Q: What does r²SCAN+rVV10 give for layered hexagonal (held flat) AlN with Mg on 12.5% of the cation sites and Hf on 12.5% of the cation sites, with the dopants confined to every second basal plane (stress-free, Al36Mg6Hf6N48 cell) (remark: not checked against measurements)?
A: The lattice parameter a is 3.385 angstrom and the cell parameter c is 4.251 angstrom.

Task: estimate the r2SCAN meta-GGA result for substitutional C on the Si site near the interface of SiO2 on the polar faces of 4H-SiC, model 3 (interface 1 between 4H-SiC (Si face, (0001)) and amorphous SiO2, 5.1 Å into the SiO2, 4 O nearest neighbours) (remark: one site in one model; one charge is only metastable; includes a wider rearrangement of the stack; its depth differs with its charge; the same calculation in HSE06 missed its lab check).
Answer: Fermi level above the 4H-SiC VBM at which charge states -1 and -2 have equal formation energy 3.27 eV

Task: estimate the RPBE//r²SCAN+rVV10 result for the reaction N-H* + AlH3(NEtMe2) → N-AlH2(NEtMe2)* + H2 (first ligand exchange) on AlN(10-10), with one NH2 on each top Al and one H on each top N (0.93 nm² cell) (remark: not checked against measurements).
Answer: binding energy of the reactant to the surface (negative if bound) 0.00 eV, ΔE from infinitely separated reactants to infinitely separated products -0.10 eV, E(adsorbed products before desorption) − E(separated reactants) 0.12 eV and energy of desorption of the volatile reaction product -0.22 eV

Task: estimate the harmonic transition-state theory on optB88-vdW//rev-vdW-DF2 result for the cleavage of Si2Cl6* into SiCl2SiCl3* and Cl* on the (111) face of Ni/Si-terminated NiSi predosed with 1.3 iPr-amd per square nanometre (1.54 nm² cell, iPr-amd: N,N'-diisopropylacetamidinate) (remark: the same calculation in rev-vdW-DF2 missed its lab check on clean surfaces' barriers; may be too fast, as any rise to the separated fragments isn't counted).
Answer: log10 of the rate constant of the forward reaction in s⁻¹ at 200 °C 8.5, log10 of the rate constant of the forward reaction in s⁻¹ at 300 °C 9.3, log10 of the rate constant of the forward reaction in s⁻¹ at 400 °C 10.0 and log10 of the reactive uptake coefficient at 300 °C, excluding site blocking by the layer -0.5

Task: estimate the rev-vdW-DF2 result for the band of the scissor of CH2 bonded to two C (mixed with the antisymmetric deformation of CH3 bonded to C; one mode per cell) at the reacting site before the step O-H* + O-Si(nPr)Cl2* → (O)2Si(nPr)Cl* + HCl (earlier: Si(nPr)Cl3 binds at O-H and loses Cl as HCl) on a-SiO2 terminated by OH at an areal density of 4.1 nm⁻² (1.5 nm² surface cell) (remark: such values missed their lab check in r2SCAN+rVV10; one small patch, and a learned potential made the glass).
Answer: harmonic frequency ω 1431 cm^-1

Q: What does RPBE//rev-vdW-DF2 give for Ir(acac)3(ads) on Ir(111) at a precoverage of 11.2 Al nm⁻² (1.61 nm² cell, acac: acetylacetonate) (remark: the same calculation in rev-vdW-DF2 missed its lab check on clean surfaces; the surface itself rearranges; the layer rearranges into a higher form than its reference, and a lower one may exist; the search may have missed a lower arrangement of the layer)?
A: The adsorption energy E_ads (negative = bound) is 0.47 eV.

Q: What does rev-vdW-DF2 give for CH3 adsorbed on Si-terminated NbSi2(10-12) precovered with 15.6 Si per nm² (1.53 nm² cell) (remark: the surface itself rearranges; the layer rearranges into a lower form than its reference; an adsorbed state may be short-lived; the layer has a lower arrangement that the search missed; the layer is metastable)?
A: The total net Bader charge summed over the adsorbate atoms is -0.63 e, the ΔWF on adsorption is -0.20 eV and the largest harmonic frequency of the adsorbed species is 3020 cm^-1.

Task: estimate the r²SCAN+rVV10 result for Zn-Zr co-doped wurtzite AlN with 8.33% Zn and 8.33% Zr on the cation sites ((0001) thin film, -2% epitaxial strain, one Al40Zn4Zr4N48 SQS supercell, lowest unconstrained path found for ferroelectric switching of 48 f.u.).
Answer: volume per cation at the transition state 21.59 Å^3, c/a ratio at the saddle point 1.671 and calculated energy band gap (at the transition state) 2.7 eV

Q: What does HSE06 hybrid DFT give for an oxygen vacancy defect neighboring yttrium replacing zirconium in ordered Hf0.5Zr0.5O2 (Pc, #7) (alloy with ordered site occupancies, energetically preferred defect structure taken separately for each charge) (remark: not checked against measurements)?
A: The relaxation volume in charge state +1 with the Fermi level at the valence band maximum is 4.8 Å^3, the relaxation volume (charge state +1, electron reservoir at the CBM) is 6.5 Å^3, the linear strain dependence of the formation energy under in-plane biaxial tension on (001), defect charge +1, Fermi level pinned at the valence band edge is -45 meV/% and the strain sensitivity of the charged-state formation energy at the VBM, q = +1, uniaxial tensile stress along [100], signed per unit tensile strain is -28 meV/%.

Q: What does ωB97M(2) with measured sublimation enthalpies give for the reaction Rh(MeCp)(chd)(g) + 33/4 CH3OH(g) → Rh(s) + 33/4 CO(g) + 12 CH4(g) (chd: 1,3-cyclohexadiene) (remark: the same calculation in ωB97M-V missed its lab check)?
A: The ΔrH(298 K) is -3.54 eV.

Task: estimate the B3LYP-D4/C-PCM result for the third transition state in the aqueous cleavage of the Si-O bond of Si(OH)F2-OH by H3PO4 with H3O⁺ (3 further explicit waters, etchant at 1 mol/L, its parts already together, associative path; at this point: Si-O breaks).
Answer: length of the Si–O bond to the leaving group 2.332 angstrom and imaginary frequency magnitude 146 cm^-1

Q: What does HSE06 on r²SCAN geometries give for an O atom (bonded to 3 In and 1 Ga at 2.10 to 2.21 Å) (the higher in coupling of 2 such) in In-Ga-O in the amorphous phase (In:Ga at. ratio 3:1) (melt-quench model no. 8, without defects) (remark: such values missed their lab check; a learned potential made the glass)?
A: The electric quadrupole coupling constant C_Q of the O-17 nucleus is 2.12 MHz.

Q: What does DD-PBE0 on HSE06 geometries give for interstitial Ta in alpha-Al2O3 (R-3c) (charge -1, spin 1, about C1 symmetry, nucleus: Ta with 5 O at 2.14 to 2.23 Å and 2 Al at 2.34 Å, part of the defect and with the most spin) (remark: this charge is never the stable one; the ground state is unsure)?
A: The spin density integrated over the atom's Voronoi cell is 1.238 electrons.

Q: What does TASK give for an O vacancy near the interface of monoclinic HfO2(001) on amorphous SiO2 (at a depth of 6.2 Å in amorphous SiO2 from interface 1) (remark: one site in one model; a metastable level in HSE06; the same calculation in HSE06 missed its lab check)?
A: The E(+1/0) − Ev, m-HfO2 is 0.86 eV.

Task: estimate the r2SCAN meta-GGA result for an O atom (bonded to 3 In and 1 Zn; 2.85 Å from the defect) at an O vacancy holding one H (charge -1; as H on metal; the missing O was bonded to 4 In; nearest metals In at 1.9 Å, In at 1.9 Å, In at 2.2 Å, In at 2.7 Å and In at 3.9 Å) in In-Ga-Zn oxide (amorphous, 4:1:1 metal atomic ratio) (remark: such values missed their lab check; a learned potential made the glass; it may ionize in a larger cell; metals trap two of the electrons, and in HSE06 such forms are almost never as stable as charge +1).
Answer: electric quadrupole coupling constant C_Q of the O-17 nucleus 2.69 MHz and EFG asymmetry parameter η 0.43

Task: estimate the HSE06 on r²SCAN geometries result for an In atom (bonded to 5 O at 2.15 to 2.22 Å) in amorphous In-Ga-Zn oxide (In:Ga:Zn = 1:2:1) (defect-free, quenched sample 7) (remark: such values missed their lab check, which had only other elements; a learned potential made the glass).
Answer: C_Q(¹¹⁵In) -170 MHz

Task: estimate the HSE06-D3(BJ)//r²SCAN+rVV10 result for the reaction Mg(C5H5)2(g) → MgC5H5* + C5H5* (dissociative adsorption; MgC5H5 goes to the In atom and C5H5 to the P atom) at two top atoms that face each other across a trough (bare In and bare P) on clean InP (110) (1.47 nm² supercell) (remark: r2SCAN+rVV10 missed its lab check on barriers; a lower path may exist).
Answer: energy barrier measured from an intermediate 1.34 eV, apparent barrier referenced to separated reactants -0.12 eV, reverse barrier from an intermediate 0.44 eV and overall reaction barrier, maximum energy rise from any state to a subsequent state 1.34 eV

Task: estimate the PW6B95-D3(BJ)//ωB97X-D3(BJ) result for the gas-phase protolysis MoCp2Cl2 + HI → MoCpCl2I + CpH (remark: the same calculation in ωB97M-V missed its lab check on activation energies).
Answer: enthalpy of the activated complex at 298 K relative to the separated-reactant asymptote (triplet route, elementary step 2 of 2) 133.2 kJ mol⁻¹

Task: estimate the RPBE result for F migration along the Σ9 (114)[1-10] symmetric tilt GB of bcc Mo (remark: the same calculation in r2SCAN missed its lab check).
Answer: ΔE_seg (reference: most stable solute site in bulk Mo, negative = segregation favored) -2.52 eV

Q: What does DD-PBE0 on HSE06 geometries give for a gallium vacancy defect neighboring tin replacing gallium in beta-Ga2O3 (charge -1, spin 1/2, on the Ga site with 4 O at a mean 1.84 Å and the Ga site with 4 O at a mean 1.84 Å, about Cs symmetry, nucleus: Ga with 4 O at 1.83 to 1.86 Å, 3.27 Å from the atom with the most spin, mean of 2 alike) (remark: this charge is never the stable one; the isotropic part lacks core polarization)?
A: The gallium-69 contact hyperfine constant is -3.46 MHz and the axial hyperfine coupling constant b of ⁶⁹Ga (with A∥ = a + 2b) is 0.40 MHz.

Q: What does rev-vdW-DF2 give for the reaction HfH(cyclo[CCHCHCHCH])(NH)* → HfH(cyclo[CCHCHCHCH])* + NH* on Hf/N-terminated HfN(100) (remark: this method missed its lab check)?
A: The forward barrier Ea,fwd, referenced to the adsorbed reactant is 2.30 eV.

Task: estimate the r²SCAN on r²SCAN+rVV10 geometries result for one Ar atom in amorphous MgAl2O4 (at one cell's bottleneck, in a ring of 4 Al, 1 Mg and 5 O atoms, centred 1.12 Å from the nearest atom of the undisturbed glass, closest contact Ar to Al 2.24 Å) (remark: not checked against measurements; a learned potential made the glass; bonds of the glass change; a lower path may be missing).
Answer: gas permeation barrier, taken as the maximum insertion energy along the easiest path through the glass with respect to the free gas 4.39 eV and diffusion barrier (highest point on the lowest-barrier path through the glass, relative to the lowest-energy site) 3.40 eV

Task: estimate the G0W0@ωB97X-D3(BJ)//ωB97X-D3(BJ) result for gaseous SbCl2(NiPr2) (name: dichloro(diisopropylamido)antimony) (remark: not checked against measurements).
Answer: BE of occupied level 14 (levels counted from the highest, degeneracies grouped) 15.2 eV, BE of occupied level 15 (levels counted from the highest, degeneracies grouped) 15.7 eV, BE of occupied level 16 (levels counted from the highest, degeneracies grouped) 16.6 eV, BE of occupied level 17 (levels counted from the highest, degeneracies grouped) 17.4 eV, BE of occupied level 18 (levels counted from the highest, degeneracies grouped) 19.1 eV and BE of occupied level 19 (levels counted from the highest, degeneracies grouped) 20.2 eV

Q: What does r²SCAN+rVV10 give for octafluorocyclobutane adsorbed on bare Al(111) (coverage 0.91 per nm², intact) (remark: this method missed its lab check)?
A: The adsorption energy (negative if bound) is -0.29 eV.